Simulation summary

optB86b-vdW on r2SCAN geometries predicts that diffusion of interstitial Os in cubic RuSi in Pm-3m (remark: not checked against measurements) has a 3D migration barrier of 0.81 eV, a solution energy at the highest saddle point, relative to bulk Os of 8.25 eV, a ΔE (true interstitial − most stable form, on a host atom's site) of 0.23 eV and an activation energy for migration as a true interstitial, with no stop on a host atom's site of 0.58 eV.
optB86b-vdW on r2SCAN geometries gives Sn diffusion via vacancies in cubic AuAl2 in Fm-3m (substitutional on the Al site, paired with V_Al) (remark: not checked against measurements; activation energies built on it missed their lab check) a 3D migration barrier of 0.92 eV and a highest transition-state energy among the impurity hops, referenced to the ground-state impurity–vacancy complex of 0.84 eV.
optB86b-vdW on r2SCAN geometries gives Sn diffusion via vacancies in tetragonal Nb4N3 in I4/mmm (substitutional on the Nb site, paired with V_Nb) (remark: not checked against measurements; activation energies built on it missed their lab check) a migration barrier within the (001) plane of 3.58 eV, an Em (3D), upper bound of 4.38 eV and a highest transition-state energy among the impurity hops, referenced to the ground-state impurity–vacancy complex of 1.46 eV.
r²SCAN predicts that diffusion of interstitial Ga in orthorhombic ZrSi2 in Cmcm (c < a < b setting) (remark: not checked against measurements) has a migration barrier Em (∥ [100]) of 1.03 eV, a migration barrier within the (010) plane of 1.06 eV, an Em (3D), upper bound of 3.71 eV and a solution energy at the highest saddle point, relative to bulk Ga of 3.88 eV.
PBEsol on r2SCAN geometries predicts that Zn diffusion via vacancies in trigonal Ta2C in P-3m1 (substitutional on the Ta site, paired with V_Ta) (remark: not checked against measurements; activation energies built on it missed their lab check) has a migration barrier within the (001) plane of 3.60 eV, an Em (3D), upper bound of 5.53 eV and a highest transition-state energy among the impurity hops, referenced to the ground-state impurity–vacancy complex of 1.57 eV.
PBEsol on r2SCAN geometries predicts that Ge migration by the vacancy mechanism in TiTaN2 in I41/amd (an ordered alloy, on N's site, paired with a vacancy of N) (remark: not checked against measurements; activation energies built on it missed their lab check) has a migration barrier within the (001) plane of 2.81 eV, an Em (3D), upper bound of 2.81 eV and a highest transition-state energy among the impurity hops, referenced to the ground-state impurity–vacancy complex of 3.00 eV.
optB86b-vdW on r2SCAN geometries gives In migration by the vacancy mechanism in NbC in Fm-3m (on Nb's site, paired with a vacancy of Nb) (remark: not checked against measurements; an upper bound; activation energies built on it missed their lab check) a 3D migration barrier of 3.78 eV and a highest transition-state energy among the impurity hops, referenced to the ground-state impurity–vacancy complex of 1.47 eV.
optB86b-vdW on r2SCAN geometries gives diffusion of interstitial Mn in tetragonal Ti2CN in I41/amd (alloy with an ordered atomic arrangement) (remark: not checked against measurements) a migration barrier Em (∥ [100]) of 0.25 eV, a 3D migration barrier of 0.94 eV and a solution energy at the highest saddle point, relative to bulk Mn of 6.49 eV.
RPBE gives diffusion of the interstitial H along the coincidence interface of Si-terminated CoSi2(111) with Ti(0001) (surface cell ratio 7:12, misorientation 10.9°, Ti strain ε1 = -2.2%, ε2 = -2.2%) (remark: the same calculation in r2SCAN missed its lab check; an idealized interface; the defect probably lies lower away from the interface; not relaxed in its magnetic state; the interface was relaxed in a higher electronic state) a ΔEm ([-101]) of 0.86 eV, a ΔEm ([1-21]) of 0.86 eV, a migration barrier along the easiest direction, referenced to bulk of 0.65 eV and a migration barrier in the easiest direction minus the bulk's, plus the segregation energy of -0.72 eV.
HSE06 gives Fe migration by the interstitial mechanism in monoclinic ZrO2 in P21/c (path: the lowest for long-range travel within one plane, charge 0) (remark: not checked against measurements) a barrier height for migration of 2.37 eV and a migration volume (positive if pressure raises the barrier) of 6.8 Å³.
GGA-PBEsol predicts that diffusion of the interstitial O along the coincidence interface of C54 TiSi2(001) with bcc Ta(110) (matched at 6:15 surface cells, rotated by 10.7°, Ta strained by 1.6% and 0.2%, with a the shortest axis and c the longest) (remark: the same calculation in r2SCAN missed its lab check; an idealized interface; the defect probably lies lower away from the interface) has a ΔEm ([110]) of 1.82 eV, an activation energy for in-plane migration normal to [110] of 1.82 eV, a migration barrier along the easiest direction, referenced to bulk of 1.47 eV and a migration barrier in the easiest direction minus the bulk's, plus the segregation energy of -1.24 eV.
optB86b-vdW on r2SCAN geometries predicts that Ga diffusion via vacancies in tetragonal IrO2 in P42/mnm (substitutional on the Ir site, paired with V_Ir) (remark: not checked against measurements; activation energies built on it missed their lab check) has a 3D migration barrier of 4.62 eV and a highest transition-state energy among the impurity hops, referenced to the ground-state impurity–vacancy complex of 2.99 eV.